TaVW2 in P2/m, on the lattice of TaNbW2 by r2SCAN → mean distance to the nearest neighbour 2.766 Å, mean distance from the V site to its 8 nearest neighbours 2.782 Å
In4P3Sb in Pmm2 by MS-PBEl → energy of formation -0.16 eV per atom
InGaB2P4 in Amm2 by PBEsol (remark: without LO-TO splitting) → top optical phonon 659 cm⁻¹
La2W4SiGe3C2 in I4mm, -0.8% uniaxial strain along [110] by PBEsol → lowest optical phonon at the zone centre (negative if imaginary) 90.37 cm⁻¹